First-principles data

RuSn2Se6 [P2_1/m, #11] was studied in r2SCAN+rVV10, where its magnetic moment per atom equals 0.0 μB per atom. Sn2InAu2Si3 [P-3m1, #164] was studied in r2SCAN, where its magnetic moment per atom equals 0.0 μB per atom.